According to r2SCAN meta-GGA, CuGeAsS (space group R3m) has a formation energy of -0.27 eV per atom. At the r2SCAN+rVV10 level, Pd5Te (space group C2/m) shows a shear modulus of 29 GPa and a tensile modulus of 81 GPa. At the r2SCAN meta-GGA level, L12 Al₃Ho shows an incompressibility of 85 GPa. According to r2SCAN+U, orthorhombic CrCuO₆Te (space group Pnn2) has a formation energy of -1.39 eV per atom. At the r2SCAN+U level, triclinic LuO₆V₂ (space group P-1) shows an incompressibility of 110 GPa. According to Ziman's formula (on r2SCAN's electron-phonon coupling, with PBEsol's spin-orbit correction), WAl (space group P4/nmm) has a phonon-limited temperature coefficient of resistivity α (300 K) of 0.382 % per K. According to HSE06 hybrid DFT, cubic MoNa₂O₄ (space group Fd-3m) has a κph at 300 K along the most thermally conductive direction, from the BTE at the HSE06 level of 1.99 W/mK. At the r2SCAN's bands fitted to HSE06's (with spin-orbit coupling) level, stannite-type Cu₂GeHgS₄ shows a HSE06+SOC band gap of the bands used of 1.17 eV. According to r2SCAN meta-GGA, hexagonal Au₃Pd₂Y₃ (space group P-62m) has a density of 10.46 g cm⁻³, a signed distance to the hull of all other phases (positive above) of 14 meV atom⁻¹, a cohesive energy of 4.77 eV per atom and a density of states at the Fermi level of 0.62 per eV per atom. According to DFT (PBEsol), monoclinic N₅Ti₆ (space group C2/m) has a density of 5.33 g cm⁻³, a signed distance to the hull of all other phases (positive above) of -37 meV atom⁻¹ and a density of states at the Fermi level of 0.44 per eV per atom. According to r2SCAN with independent particles and HSE06's gap, at 589 nm, rhombohedral Al₂BaO₇Sb₂ (space group R32) (gap: HSE06, wavelength: 589, thickness: 500) has a n at 589 nm (for ħω < direct Eg) of 1.85 and a double refraction at 589 nm (if that is longer than the direct-gap wavelength) of 0.101. At the r2SCAN meta-GGA level, the (130) surface plane of orthorhombic N₄SrTa₂ (space group Cmcm) shows a surface energy per unit area of 1.01 J/m^2. At the full matrix elements in PBEsol, on HSE06's bands level, CaGe4O9 (space group C2) shows a μe from full e–ph matrix elements of 80 cm²/Vs. At the r2SCAN meta-GGA level, cubic Ga₄Mn (space group Im-3m) shows a shear modulus of 68 GPa and a tensile modulus of 162 GPa. At the r2SCAN meta-GGA level, the (11-3) surface plane of monoclinic HfNZr₄ (space group C2/c) shows a vacuum work function of 3.31 eV. According to the Boltzmann equation for a metal (on r2SCAN's electron-phonon coupling, with PBEsol's spin-orbit correction), orthorhombic Ge₂Pt (space group Pnnm) has a conduction-electron mean free path at 300 K calculated with r2SCAN plus any correction for spin-orbit interaction of 6.9 nm, a ρph(300 K) from r2SCAN with any SOC correction of 31.24 uOhm cm, a r2SCAN resistivity of a square wire of width 8 nm at 300 K, including any spin-orbit correction of 35.3 uOhm cm, a τ_Drude(300 K) of 10.1 fs, a resistivity along the most resistive direction divided by that along the least resistive (r²SCAN, any spin-orbit correction included) of 2.26 and an electrical resistivity due to phonon scattering at 300 K in the direction of highest conductivity (r²SCAN plus any spin-orbit coupling correction) of 21.14 uOhm cm.